Task: estimate the MACE-MPA-0 (machine-learned potential) result for rhombohedral InAl₂BAs₄ (space group R3m).
Answer: average volume per atom 22.7 A^3/atom

Task: estimate the DFT (PBEsol) result for tetragonal Mg₂YSi₂ (space group P4/mmm) (under biaxial strain of -0.8% in the (001) plane).
Answer: average volume per atom 19.5 A^3/atom

Q: What does optB86b-vdW give for tetragonal IrCu (space group P4/nmm)?
A: The average volume per atom is 13.2 A^3/atom.

Q: What does PET-MAD-S 1.6+D3(BJ) (machine-learned potential) give for tetragonal Ca₂SeF₂ (space group I4/mmm)?
A: The B_0 is 63 GPa.

Task: estimate the WC result for CdPbSnSe2Te (space group Imm2).
Answer: N(E) within ~0.4 eV of E_F 0.129 states/eV per atom

Task: estimate the hybrid DFT (HSE06) result for tetragonal ZrTiPd (space group P4/nmm) ((001) biaxial strain, ε_∥ = +1.6%, ε_⊥ = 0).
Answer: min. optical phonon freq. at Γ (imag. as negative) 75.33 cm-1

Task: estimate the hybrid DFT (HSE06) result for cubic KCdIrH₆ (space group F4̄3m) (remark: without LO-TO splitting).
Answer: highest optical phonon frequency at Γ 2089 cm-1

Task: estimate the hybrid DFT (HSE06) result for Ga5Al3Sb7As (space group Pm).
Answer: highest phonon frequency at q = 0 for the cell used in the calculation 339.1 cm-1 and mixing enthalpy with respect to Amm2 Ga₅Al₃Sb₈ and Amm2 Ga₅Al₃As₈ 17.85 meV/atom

Task: estimate the SevenNet-0 (machine-learned potential) result for Zr2AuZn (space group P4/mmm).
Answer: VRH shear modulus G 17.25 GPa, Hill-averaged Young's modulus 49.28 GPa, C11 118.3 GPa, C12 107.5 GPa, C13 114.7 GPa and C33 133.7 GPa

Q: What does MACE-MPA-0 (machine-learned potential) give for tetragonal Mg₂WRh₃ (space group P4/mmm)?
A: The C44 is 91.39 GPa, the Poisson's ratio from the Hill-averaged bulk and shear moduli is 0.271, the polycrystalline longitudinal elastic wave velocity v_l is 4.965 km s⁻¹, the S-wave velocity of the polycrystalline material is 2.782 km s⁻¹ and the Debye characteristic temperature from elastic data is 371.7 K.

Task: estimate the HSE12 result for YPd2Al (space group P63/mmc) (at 9 GPa).
Answer: N(E) within ~0.2 eV of E_F 0.417 states/eV per atom

Task: estimate the evGW0@PBEsol result for cubic Cs₂LiSbBr₆ (space group Fm3̄m).
Answer: calculated energy band gap 3.79 eV